First-principles data

When Y6Ni6Al2Ga [Immm, No. 71] is calculated with DFT (r2SCAN), the average volume per atom is 18.6 A^3/atom.
When VSi2 (P6222) is measured, the formation enthalpy is -30 kcal/mol (298 K). When C40 VSi2 [P6222, No. 180] is calculated with DFT (r2SCAN), the heat of formation is -0.47 eV atom⁻¹.
When a slab cut parallel to the (100) plane of Ta3W2Mo (thickness t ≈ 8 Å (ordered-cell indices), Co substitution at the outermost W sites) is calculated with DFT (r2SCAN), the WF is 4.01 eV.
When the ScZrTiAl(100) surface [P4/nmm, No. 129] (8.3 Å slab) is calculated with hybrid DFT (HSE06), the calculated bandgap energy is 0.00 eV.